DFT results

Calculations on Hf2N2O(100) in C2/m (t_film = 17.8 Å) with optB88-vdW (remark: doubtful: it includes the strain energy of another functional's geometry) yield a surface energy of 1.97 J/m2.
Calculations on vanadium aluminum carbide MAX phase(10-10) (t_film = 10.1 Å) with DFT (LDA) (remark: doubtful: it includes the strain energy of another functional's geometry) yield a surface energy of 3.52 J/m2.